crystal  symmetry  theory  remark  theoretical energy gap [eV]  lab value
As$_8$CuO$_{32}$Sr$_3$Zr$_4$  P1  PBEsol  -  0.58  -
AgCuSnTe$_4$Zn  I$\bar{4}$  HSE06  -  0.96  -
Bi$_3$Ge$_6$HfO$_{18}$  P1  r²SCAN  -  1.25  -
tetragonal copper(I) sulfide  -  HSE06  -  1.75  Cu2S (P21/c): band gap = 1.2 eV (indirect)
AsK  P2$_1$2$_1$2$_1$  HSE06  -  1.37  -
B$_2$O$_6$PbTi  R$\bar{3}$  HSE06  -  4.09  -
Pr$_5$Si$_3$  I4/mcm  r²SCAN  4f levels left out  0.00  band gap = 0 eV (metallic, no gap)
KRbS$_3$Si  C2/m  HSE06  -  3.88  -